Ti₄Ge₂N₇ (R3m, No. 160)
functional: DFT-r2SCAN
modulus of rigidity: 107 GPa
E: 266 GPa

ScCuO₃ (R3c, No. 161)
functional: r2SCAN+U
density ρ: 4.97 g cm⁻³
E_compound − E_competing phases: 130 meV/atom

TiScS₃ (R3̄, No. 148)
functional: DFT-r2SCAN
remark: the magnetic order is undecided
net spin moment: 0.00 μ_B/atom

AuNa₂Sb (Cmcm, No. 63), temperature: 600, bands: hse06, carriers: electrons, doping: 19
functional: derived from AMSET without the carriers' screening of phonons (r2SCAN's bands fitted to HSE06's, with spin-orbit coupling), and from the phonons' Boltzmann equation (r2SCAN+rVV10)
peak n-type ZT at 600 K with the lattice thermal conductivity scaled from 300 K: 1.15

PdLiNaH₆ (F4̄3m, No. 216)
functional: r2SCAN+rVV10
density ρ: 2.60 g cm⁻³
E_compound − E_competing phases: 124 meV/atom
cohesive energy of the solid: 2.51 eV atom⁻¹

CdMgSb₄ (C2, No. 5)
functional: DFT-r2SCAN
r2SCAN electron-phonon coupling constant λ at a doping of 0.1 holes per atom: 1.15
ω_log (r2SCAN, 0.1 holes/atom): 6.7 meV
Tc (anisotropic, r2SCAN, 0.1 holes/atom): 6.9 K
superconducting critical temperature Tc at a hole concentration of 0.1 per atom in r2SCAN: 6.7 K

GaBa₃N₃ (R3̄c, No. 167)
functional: DFT-r2SCAN
density ρ: 5.44 g cm⁻³
cohesive energy of the solid: 3.95 eV atom⁻¹

GaNaTe₃ (Pnma, No. 62)
functional: r2SCAN+rVV10
modulus of rigidity: 12 GPa
E: 31 GPa